Calculations on the dissociation of adsorbed AlHF into adsorbed AlH and F on Ru(0001) with rev-vdW-DF2 (remark: this method puts whole depositions too far uphill) yield a reaction energy at infinite separation of the adsorbed species of 1.75 eV.
With r²SCAN+rVV10, we obtain for the reaction O-H* + Ru(C6H6)(chd) → O-Ru(C6H6)(chd·H)* (Ru(C6H6)(chd) = (benzene)(1,3-cyclohexadiene)ruthenium) at a full inhibitor layer of acetic acid (bound by AcOH + OH* → C2H3O2* + H2O; 3.4 per nm²), less one molecule per cell, on amorphous SiO2 with 4.1 OH per nm² (1.45 nm² cell) (remark: not checked against measurements; a spectator ligand has slipped on or left its metal; one patch of a glass that a learned potential made; the slab has a lower form) a reaction energy to the adsorbed products, relative to the separated reactants of 0.27 eV.
With RPBE//rev-vdW-DF2, we obtain for the conversion of adsorbed Ti(N(CH3)2)2Cl2 and Al(C2H5)2 species into adsorbed Ti(N(CH3)2)2Cl and Al(C2H5)2Cl species on Al3Ti(110) with Al termination (remark: this method puts whole depositions too far uphill) a reaction energy at infinite separation of the adsorbed species of -0.07 eV.
Calculations on the reaction O-H* + Hf(NMe2)4 → O-Hf(NMe2)3* + HNMe2 (Hf(NMe2)4 = tetrakis(dimethylamido)hafnium) at a full inhibitor layer of bis(dimethylamino)dimethylsilane (bound by SiMe2(NMe2)2 + H* → SiC4H12N* + C2H7N; 3.1 per nm²), less one molecule per cell, on a-Ta2O5 (4.7 OH/nm²) (in-plane cell area 1.27 nm²) with optB88-vdW//r²SCAN+rVV10 (remark: not checked against measurements; one patch of a glass that a learned potential made; the slab has a lower form) yield a reaction energy to the adsorbed products, relative to the separated reactants of -1.61 eV and a reaction energy from the separated reactants to the separated products of -1.38 eV.
With r²SCAN+rVV10//rev-vdW-DF2, we obtain for the reaction AlH(Cp)* → Al(Cp)* + H* on Al-terminated γ-TiAl(110) (remark: this method puts whole depositions too far uphill; the slab's lower magnetic state isn't used) a reaction energy at infinite separation of the adsorbed species of -0.56 eV.
With RPBE//rev-vdW-DF2, we obtain for CH2OH* dissociation into CH2* and OH* on the Al/Ni-terminated NiAl(110) surface (remark: not checked against measurements) a reaction energy at infinite separation of the adsorbed species of -0.34 eV.
With r²SCAN+rVV10, we obtain for the reaction PCl3 → PCl* + Cl* + Cl* on bare Si(100), with buckled dimers (p(2×2)) (1.18 nm² cell) (remark: not checked against measurements) a reaction energy to the adsorbed products, relative to the separated reactants of -3.91 eV.
Calculations on the reaction MoCl5 → MoCl4* + Cl* at a full inhibitor layer of butanethiol (bound by BuSH → C4H9S* + ½ H2; 5.6 per nm²), less one molecule per cell, on clean TiN(100) (in-plane cell area 1.78 nm²) with optB88-vdW//r²SCAN+rVV10 (remark: not checked against measurements; other bonds change too; the inhibitors move aside, over an unknown barrier; the reference layer relaxed to a lower form) yield a reaction energy to the adsorbed products, relative to the separated reactants of -2.41 eV.
Calculations on the reaction Mo(N(CH3)2)3* → Mo(N(CH3)2)2* + N(CH3)2* on Mo(110) with r²SCAN+rVV10//rev-vdW-DF2 (remark: this method puts whole depositions too far uphill) yield a reaction energy at infinite separation of the adsorbed species of -0.87 eV.
With r²SCAN+rVV10//rev-vdW-DF2, we obtain for *H2O + *F → *HF + *OH on Rh(111) (remark: not checked against measurements; the slab's lower magnetic state isn't used) a reaction energy at infinite separation of the adsorbed species of 0.29 eV.
With r²SCAN+rVV10//rev-vdW-DF2, we obtain for the dissociation of adsorbed CCHCH(C)O into adsorbed CCHCHC and O on Ir(211) (remark: not checked against measurements) a reaction energy at infinite separation of the adsorbed species of -1.00 eV.
With HSE06-D3(BJ)//r²SCAN+rVV10, we obtain for the reaction O-H* + Ru(EtCp)2 → O-Ru(EtCp)* + EtCpH (Ru(EtCp)2 = bis(ethylcyclopentadienyl)ruthenium) at a full inhibitor layer of 3-hexyne (bound by hexyne + H* → C6H11*; 2.5 per nm²), less one molecule per cell, on a-HfO2 (6.7 OH/nm²) (in-plane cell area 1.19 nm²) (remark: not checked against measurements; one patch of a glass that a learned potential made) a reaction energy to the adsorbed products, relative to the separated reactants of 1.55 eV and a reaction energy from the separated reactants to the separated products of 1.95 eV.